TPSS predicts that LaScGe2 (space group No. 38) has a volume of 23.4 Å³ per atom.
HSE06+D3(BJ) predicts that Hf4ZrS9Te (space group P3m1) (+1.5% uniaxial strain along [11-20]) has a theoretical band gap of 0.00 eV.
DFT-r2SCAN predicts that GeSiC2 (space group No. 160) (at 5 GPa) has a change in volume of -2.514 %.
DFT-HSE06 predicts that CoB (space group Pnma) (+3% biaxial strain in the (010) plane, other dimensions held) has a lowest optical phonon at the zone centre (negative if imaginary) of 148.8 cm⁻¹.